Computed values

Compound	System	Functional	Remark	Log10 of an upper bound on the high-pressure rate constant in s⁻¹ (200 °C)	Log10 of an upper bound on the high-pressure rate constant in s⁻¹ (300 °C)	Log10 of an upper bound on the high-pressure rate constant in s⁻¹ (400 °C)
gas-phase reaction S(OH)2 → S(OH) + OH	-	a collision-limit estimate on CCSD(T)//PBE0-D3(BJ)	not checked against measurements	-15.6	-9.7	-5.6
gas-phase reaction Zr(allyl)(NMe2)3 → Zr(NMe2)3 + allyl	-	a collision-limit estimate on r²SCAN-D4//PBE0-D3(BJ)	not checked against measurements	-8.1	-3.4	-0.1
the gas-phase reaction TiMe4 → TiMe3 + Me	-	a collision-limit estimate on ωB97M-V//PBE0-D3(BJ)	not checked against measurements	-9.6	-4.7	-1.2
gas-phase reaction Ru(dmp)2 → Ru(dmp) + dmp	dmp: 3-dimethylaminopropyl	a collision-limit estimate on PBE0-D3(BJ)	not checked against measurements; a ground state's spin is unsure	-18.0	-10.9	-5.9
the gas-phase reaction Sr(OEt)2 → Sr(OEt) + OEt	-	a collision-limit estimate on PBE0-D3(BJ)	not checked against measurements	-21.0	-14.1	-9.3
gas-phase reaction Mo(iPrCp)2H2 → Mo(iPrCp)H2 + iPrCp	-	a collision-limit estimate on CCSD(T)//PBE0-D3(BJ)	not checked against measurements; a ground state's spin is unsure	-34.2	-24.0	-16.9
gas-phase reaction Ge(nPr)Cl3 → GeCl3 + nPr	-	a collision-limit estimate on ωB97M(2)//PBE0-D3(BJ)	not checked against measurements	-16.5	-10.1	-5.6
gas-phase reaction ZrI(NMe2)3 → Zr(NMe2)3 + I	-	a collision-limit estimate on PBE0-D3(BJ)	not checked against measurements	-25.5	-18.1	-12.9
gas-phase reaction SnMe2F2 → SnMeF2 + Me	-	a collision-limit estimate on r²SCAN-D4//PBE0-D3(BJ)	not checked against measurements	-10.1	-5.1	-1.6
gas-phase reaction NiCl2(NHMe2) → NiCl2 + HNMe2	-	a collision-limit estimate on ωB97M(2)//PBE0-D3(BJ)	not checked against measurements	1.4	4.2	6.1
the gas-phase reaction PCl2(NEt2) → PCl2 + NEt2	-	a collision-limit estimate on r²SCAN-D4//PBE0-D3(BJ)	not checked against measurements	-10.1	-4.9	-1.3
gas-phase reaction SnCl3(OH) → SnCl2(OH) + Cl	-	a collision-limit estimate on r²SCAN-D4//PBE0-D3(BJ)	not checked against measurements	-21.0	-14.3	-9.7